{"compound": "BaLa2Se3", "space_group": "P-3m1", "method": "PBEsol", "remark": "without LO-TO splitting", "top optical phonon [cm⁻¹]": 183}
{"compound": "HfNb5C4", "space_group": "C2/m", "method": "SevenNet-0 (machine-learned potential)", "remark": "without LO-TO splitting", "top optical phonon [cm⁻¹]": 639}
{"compound": "Sr4CaTe5", "space_group": "I4/mmm", "method": "MACE-MPA-0 (machine-learned potential)", "remark": "without LO-TO splitting", "top optical phonon [cm⁻¹]": 157}
{"compound": "NaCrSe2", "space_group": "R3m", "method": "PBEsol", "remark": "without LO-TO splitting", "top optical phonon [cm⁻¹]": 266}
{"compound": "PtPS", "space_group": "P213", "method": "PBEsol", "remark": "without LO-TO splitting", "top optical phonon [cm⁻¹]": 399}
{"compound": "ScZr3In3", "space_group": "P63/m", "method": "PET-MAD-S 1.6 (machine-learned potential)", "remark": "without LO-TO splitting", "top optical phonon [cm⁻¹]": 189}
{"compound": "NiCu2Sn4", "space_group": "C2/m", "method": "PBEsol", "remark": "without LO-TO splitting", "top optical phonon [cm⁻¹]": 234}
{"compound": "CuGe2P3", "space_group": "Cc", "method": "PBEsol", "remark": "without LO-TO splitting", "top optical phonon [cm⁻¹]": 391}
{"compound": "MgHg2S3", "space_group": "Cmc21", "method": "SevenNet-0 (machine-learned potential)", "remark": "without LO-TO splitting", "top optical phonon [cm⁻¹]": 312}
{"compound": "Sc7Ge2Te2", "space_group": "Imm2", "method": "PET-OMat-S (machine-learned potential)", "remark": "without LO-TO splitting", "top optical phonon [cm⁻¹]": 264}
{"compound": "Al2B2N3As", "space_group": "Cm", "method": "PBEsol", "remark": "without LO-TO splitting", "top optical phonon [cm⁻¹]": 1138}
{"compound": "Y5ScCu4", "space_group": "P4/mmm", "method": "PET-OMat-S (machine-learned potential)", "remark": "without LO-TO splitting", "top optical phonon [cm⁻¹]": 160}
{"compound": "Ba2Ga3Si", "space_group": "P-6m2", "method": "PBEsol", "remark": "without LO-TO splitting", "top optical phonon [cm⁻¹]": 317}
{"compound": "Cs2HgClBr3", "space_group": "Immm", "method": "PBEsol", "remark": "without LO-TO splitting", "top optical phonon [cm⁻¹]": 186}
{"compound": "Mg2Sc2Ir4B", "space_group": "I4/mmm", "method": "PBEsol", "remark": "without LO-TO splitting", "top optical phonon [cm⁻¹]": 680}
{"compound": "HfFe2Ge", "space_group": "Fm-3m", "method": "r2SCAN", "remark": "without LO-TO splitting", "top optical phonon [cm⁻¹]": 282}